{"compound": "corundum (Al2O3)", "system": "Re-on-Al substitution, charge +1, 3 unpaired electrons", "method": "PBEsol", "separation between the rhenium atom and each of its 3 nearest oxygen atoms [Å]": 1.98, "stretching force constant between rhenium and each of its 3 nearest oxygen atoms [eV/Å²]": 15.6, "interatomic distance r between Re and its 4th–6th closest O atoms [Å]": 2.03, "Re–O stretching force constant for the 4th to 6th nearest O atoms [eV/Å²]": 11.8}
{"compound": "monoclinic ZrO2(-111), hydroxylated (4.5 bridging OH per nm²)", "system": "reaction C4H12NSi* + H2 → C4H13NSi + H* at a full inhibitor layer of bis(dimethylamino)dimethylsilane (bound by SiMe2(NMe2)2 + H* → SiC4H12N* + C2H7N; 2.3 per nm²), 1.33 nm² cell, gas at 10 Pa", "method": "transition-state theory on optB88-vdW//r2SCAN+rVV10", "remark": "r2SCAN+rVV10 missed its lab check on layers' densities and losses; a higher saddle may lie on the way", "Arrhenius activation energy of the reaction from the adsorbed state at 250 °C [eV]": 1.90, "log10 k_fwd (k_fwd in s⁻¹, adsorbed reactant) at 250 °C": -6.8, "log10 of the probability of reaction per gas-surface collision at 250 °C": -21.0}
{"compound": "hexagonal Rh5Y", "space_group": "P6/mmm, hexagonal", "method": "r2SCAN", "remark": "not checked against measurements; the lattice has imaginary phonons at 295 K in one or more functionals", "SF, summed over both spins [Å⁻²]": 42.3, "average Fermi velocity [×10⁵ m/s]": 4.41, "N(EF) [states/(eV atom)]": 1.17}
{"compound": "H-covered Si(110)", "system": "reaction SnCl4(g) + H* → SnCl3* + HCl(g) (exchange with a surface group; the two bonds swap partners) at a surface Si atom, 1.25 nm² cell", "method": "transition-state theory on HSE06-D3(BJ)//r2SCAN+rVV10 with a ωB97M-V cluster correction", "remark": "not checked against measurements", "log k (base 10, s⁻¹) referenced to the adsorbed state, T = 800 °C": 3.0, "log k (base 10, s⁻¹) referenced to the adsorbed state, T = 1000 °C": 4.6}
{"compound": "loss of one F atom from adsorbed MoO2F2 to the Mo(111) surface, leaving MoO2F* and F*", "method": "optB88-vdW//rev-vdW-DF2", "remark": "the same calculation in rev-vdW-DF2 missed its lab check; no saddle, as the path falls straight to the products", "forward barrier on the proposed reaction coordinate, measured from the adsorbed reactant [eV]": 0.25, "highest energy on the proposed pathway, relative to the vapor-phase reactant [eV]": -5.21}
{"compound": "amorphous HfO2/amorphous SiO2 stack sandwiched between TiN(001) electrodes with 1.7 additional oxygen atoms/nm²", "system": "Ti atom (bonded to 1 O at 1.85 Å and 5 N at 2.12 to 2.25 Å; in the electrode's outer plane against the amorphous SiO2) in a stack", "method": "r2SCAN", "remark": "one small model of the interface", "ground-state atoms-in-molecules (AIM) charge on Ti [e]": 2.07}
{"compound": "germanium replacing one host atom in the outermost plane of the iridium (100) surface", "method": "r2SCAN+rVV10 on rescaled rev-vdW-DF2 geometries", "remark": "the same calculation in rev-vdW-DF2 missed its lab check on pure metals; the real surface reconstructs, unlike this one", "E_sub (Ge replacing Ir, solid Ge and Ir as references) [eV]": -1.22, "segregation energy relative to the equivalent site 3.8 Å below the surface (negative if this site is favored) [eV]": -1.70}
{"compound": "N loss from TiNF2* to give TiF2* and N* on N/Ti-terminated TiN(100)", "method": "r2SCAN+rVV10//rev-vdW-DF2", "remark": "the same calculation in rev-vdW-DF2 missed its lab check", "forward activation barrier from the adsorbed reactant [eV]": 2.94}
{"compound": "near-interface Si dangling bond (back bonds: 2 N, 1 O) in Si4O5N2 on Si(001)", "system": "4.1 Å into the amorphous Si4O5N2 from interface 1, total charge 0, reaction: Si-H + H′2 → Si-H′ + HH′", "method": "HISS + transition-state theory with a kT/h prefactor", "remark": "one path at one site in one model; not checked against measurements", "log₁₀ of the forward reaction rate (s⁻¹) including zero-point energy at 125 °C": -13.3, "log₁₀ of the forward reaction rate (s⁻¹) including zero-point energy at 400 °C": -2.4, "log10 of the ZPE-corrected reverse rate constant in s⁻¹ at 125 °C": -27.5, "log10 of the ZPE-corrected reverse rate constant in s⁻¹ at 400 °C": -10.8}
{"compound": "amorphous Ga-Zn-O with Ga:Zn = 1:5", "system": "Zn atom (neighbours O at 1.92, 1.96 and 1.98 Å; nearest metal Zn at 2.64 Å; 2.08 Å from the defect) at an O vacancy (charge +1; the missing O was bonded to 4 Zn; nearest metals Zn at 1.7 Å, Zn at 1.9 Å, Zn at 2.1 Å, Zn at 2.5 Å and Zn at 3.4 Å)", "method": "LAK on r2SCAN geometries", "remark": "a learned potential made the glass; this form is never the stable one in HSE06", "l = 0 component of the spin population in the atom's PAW augmentation sphere [electrons]": 0.028, "np↑ − np↓ within the atomic PAW sphere [electrons]": 0.045, "d-orbital spin population in the atom's PAW sphere [electrons]": 0.010}
{"compound": "Al(CH3)2Cl* + TiI4* → Al(CH3)2ClI* + TiI3* step on the (110) surface of Al3Ti with Al termination", "method": "rev-vdW-DF2", "remark": "this method missed its lab check; an adsorbate has partly split; close to its periodic image, so may depend on the cell's size; only an estimate, as no saddle converged", "E_act vs. separately adsorbed reactants [eV]": 0.21}
{"compound": "cubic Al", "space_group": "Fm-3m, cubic", "system": "randomly placed interstitial N atoms, 5.8 per 100 lattice sites, atoms at rest, averaged over directions", "method": "PBEsol + Kubo-Greenwood", "remark": "not checked against measurements", "residual (zero-temperature) resistivity [uOhm cm]": 19.6, "ratio of residual resistivity ρ0 to defect content [μΩ cm per % of sites]": 3.4}
{"compound": "reaction C2H(g) → C2(g) + H(g)", "system": "parent molecule: ethynyl radical", "method": "CCSD(T)//ωB97X-D3(BJ)", "remark": "not checked against measurements", "bond dissociation energy (BDE) at 0 K [eV]": 4.87}
{"compound": "amorphous In-Ga-O with In:Ga = 1:5", "system": "In atom (neighbours O at 2.08, 2.10, 2.27 and 2.46 Å; H at 2.19 Å; nearest metal Ga at 2.67 Å; 1.89 Å from the defect) at an O vacancy holding one H (charge 0; as H on metal; the missing O was bonded to 1 In and 2 Ga; nearest metals In at 1.9 Å, Ga at 2.0 Å, Ga at 2.3 Å, Ga at 3.2 Å and Ga at 3.6 Å)", "method": "LAK on r2SCAN geometries", "remark": "not checked against measurements; a learned potential made the glass; the isotropic part lacks core polarization; this form is never the stable one in HSE06", "¹¹⁵In Fermi contact hyperfine coupling [MHz]": 2385, "¹¹⁵In HFCC (smallest-magnitude principal component) [MHz]": 2305, "principal ¹¹⁵In hyperfine coupling constant of intermediate magnitude [MHz]": 2307, "A_max(¹¹⁵In) (hyperfine principal value of largest magnitude) [MHz]": 2544}
{"compound": "dissociative electron capture by La(NH2) in the gas phase to form La⁻ and NH2", "method": "r2SCAN-D4//ωB97X-D3(BJ)", "remark": "not checked against measurements; an atom's spin-orbit lowering may be too small", "thermodynamic energy threshold E_thr at 0 K [eV]": 3.41}
{"compound": "amorphous SiO2 bearing 4.1 Si-CH3 per nm², with adsorbed BCl3", "system": "coverage 0.69 per nm², reacted: split into BCH3Cl2 (with CH3 from the surface, unbound) and Cl (on Si), 1 B-Cl bond opened", "method": "r2SCAN+rVV10", "remark": "not checked against measurements; one small patch, and a learned potential made the glass; other products may be lower", "reactive adsorption energy from the gas (negative if exothermic) [eV]": -0.73}
{"compound": "the gas-phase dissociative electron attachment e⁻ + Ga(allyl)3 → Ga(allyl)2⁻ + allyl", "method": "B2GP-PLYP-D3(BJ)//ωB97X-D3(BJ)", "remark": "not checked against measurements", "thermodynamic energy threshold E_thr at 0 K [eV]": 0.89}
{"compound": "amorphous Ga-Zn oxide (Ga:Zn = 5:1)", "system": "O atom (neighbours Ga at 1.80 Å (which has 3 O), Ga at 1.85 Å (5 O), Zn at 2.07 Å (5 O); 3.24 Å from the defect) at an O vacancy holding one H (charge 0; as H on metal; the missing O was bonded to 3 Ga; nearest metals Ga at 1.5 Å, Ga at 1.8 Å, Ga at 2.1 Å, Ga at 3.2 Å and Ga at 3.7 Å)", "method": "r2SCAN", "remark": "a learned potential made the glass; this form is never the stable one in HSE06", "l = 0 component of the spin population in the atom's PAW augmentation sphere [electrons]": 0.003, "np↑ − np↓ within the atomic PAW sphere [electrons]": 0.054}
{"compound": "amorphous SiOCN with 11% H (modelled as Si40O40N18C10H14)", "system": "reaction Si-C + NH3 → Si-NH2 + H-C of one molecule with one Si-C bond, lowest found in a search over such bonds", "method": "PBE0-D3(BJ) on r2SCAN+rVV10 geometries", "remark": "barely checked against measurements; the glass is a bond-switching model; probably about 0.2 eV too low, to judge by coupled cluster on molecules", "energy of the transition state with respect to the separated reactants (free molecule and glass) [eV]": 0.14}
{"compound": "trigonal YOF", "system": "Si-on-O substitution", "method": "G0W0 from r2SCAN + r2SCAN relaxation energies", "remark": "a charge may not be stable; the carriers may be the host's own; the host's gap may be too narrow; the carriers probably lie mostly on the host's atoms; not converged with the cell's size; not checked against measurements", "(3-/2-) thermodynamic transition level above the valence band edge [eV]": 7.28}
{"compound": "F occupying the oxygen site in a-InGaZnO4 cooled from the melt at 270 K/ps", "system": "mean over 3 sites with 1 In + 1 Ga + 1 Zn around the defect's anion, Fermi level at the conduction band minimum, against ½F2 and ½O2", "method": "HSE06", "remark": "a learned potential made the glass; not checked against measurements; some of its traps are shallow in r2SCAN, and may ionise in a larger cell", "energy required to form the defect in charge state -1 [eV]": 0.98}
{"compound": "loss of one O atom from adsorbed HCHO to the Al/Ni-terminated NiAl(110) surface, leaving CH2* and O*", "method": "harmonic transition-state theory on RPBE//rev-vdW-DF2", "log10(k1/s⁻¹), forward step, T = 200 °C": 6.4, "log10(k1/s⁻¹), forward step, T = 300 °C": 7.6, "log10(k1/s⁻¹), forward step, T = 400 °C": 8.5, "log10 of the backward rate constant in site⁻¹ s⁻¹ at 300 °C and unit coverages": 3.6, "common logarithm of the reaction probability per molecule striking the surface from the gas at 300 °C": -6.7}
{"compound": "VSi2", "space_group": "P6222", "system": "randomly placed V atoms on Si sites, 12.2 per 100 lattice sites, or 18% of the Si sites, atoms at rest, averaged over directions", "method": "LDA + Kubo-Greenwood on PBEsol geometries", "remark": "not checked against measurements; the host has few or slow carriers, so it may be off severalfold", "residual (zero-temperature) resistivity [uOhm cm]": 200, "ratio of residual resistivity ρ0 to defect content [μΩ cm per % of sites]": 16}
{"compound": "O3(ads) on clean Co(0001)", "system": "coverage 1.19 per nm², intact", "method": "vdW-DF2", "remark": "the same calculation in r2SCAN+rVV10 missed its lab check; at best metastable, as a reacted form is lower in r2SCAN+rVV10", "binding energy to the surface (negative if bound) [eV]": -2.70}
{"compound": "clean (110) facet of W", "system": "reaction Hf(NMe2)4 → C8H23HfN4* + H* (by C-H scission; Hf(NMe2)4 = tetrakis(dimethylamido)hafnium) at a full inhibitor layer of 3-hexyne (bound by hexyne → C6H9* + ½ H2; 3.4 per nm²), 1.48 nm² cell, gas at 10 Pa", "method": "transition-state theory on optB88-vdW//r2SCAN+rVV10", "remark": "not checked against measurements; a product has no bond to the surface, and might desorb; an unconfirmed saddle; with estimated vibrations", "log10 of the rate constant of the reverse reaction in s⁻¹ at 250 °C": 4.4}
{"compound": "wurtzite GaN", "space_group": "P63mc", "system": "interstitial Au, in its lowest form at each charge", "method": "DD-r2SCAN", "remark": "not checked against measurements", "relaxation volume in charge state +1 with the Fermi level at the valence band maximum [Å3]": 22.8, "Ω_rel for q = +1 with EF at the conduction-band minimum [Å3]": 28.8, "change in formation energy per unit tensile biaxial strain in the (001) plane for charge state +1 with the Fermi level at the valence band maximum [meV/%]": -410, "strain derivative of the defect formation energy for uniaxial stress along [100] (tensile strain positive), charge state +1, EF at the VBM, minimum over defect orientations [meV/%]": -167, "maximum strain derivative of the defect formation energy over orientations, uniaxial tension along [100], charge state +1, Fermi level at the VBM [meV/%]": -79}
{"compound": "rutile GeO2", "space_group": "P42/mnm", "system": "As on Ge's site next to F on O's site, in its lowest form at each charge", "method": "HSE06", "remark": "not checked against measurements", "defect relaxation volume for q = 0 [Å3]": 10.9, "slope of the defect formation energy versus biaxial strain in the (001) plane (tensile positive) for charge state 0 [meV/%]": -184, "strain derivative of the defect formation energy under uniaxial tension along [100], charge state 0 [meV/%]": -51}
{"compound": "gaseous GaCl3(thf)", "system": "thf: tetrahydrofuran", "method": "PBE0-D3(BJ)", "shortest Ga-Cl bond length (center to ligand) [Å]": 2.137, "maximum Ga-Cl distance between the central atom and its ligands [Å]": 2.153, "coordination bond length Ga-O, central atom to ligand [Å]": 2.003, "IAO charge on the central Ga [e]": 0.81, "net Bader charge on the Ga center [e]": 1.71}
{"compound": "gaseous MoOCl(OiPr)", "system": "name: chloro(isopropoxo)oxomolybdenum", "method": "ωB97X-D3(BJ)", "Hirshfeld partial charge on molybdenum [e]": 0.73, "Hirshfeld partial charge on the terminal oxygen bound to the central molybdenum [e]": -0.35, "Hirshfeld partial charge on chlorine [e]": -0.26, "sum of Hirshfeld atomic charges over the isopropoxido ligand [e]": -0.12, "Mo Hirshfeld spin population": 1.81, "integrated spin density on the monoatomic O ligand of the central Mo (Hirshfeld partitioning)": -0.02}
{"compound": "free-standing monolayer h-BN with a four-atom hole (one N and its three neighbours) whose 6 rim atoms are O-substituted, plus one adsorbed Bi atom", "method": "HSE06+rVV10 on r2SCAN+rVV10 geometries", "remark": "not checked against measurements; assumes that the spin changes freely", "out-of-plane migration barrier through the layer from the landing site [eV]": 2.45}
{"compound": "In-Ga-Zn-O in the amorphous phase, cation composition In:Ga:Zn = 1:2:1", "method": "DD-PBE0", "remark": "a learned potential made the glass", "electronic dielectric constant ε∞": 3.48}
{"compound": "CH3C(O)N_ads on nickel (111)", "method": "optB88-vdW//rev-vdW-DF2", "remark": "the same calculation in rev-vdW-DF2 missed its lab check", "ΔE_form (ref. CH4(g), NH3(g), H2O(g), H2(g)) [eV]": 1.82}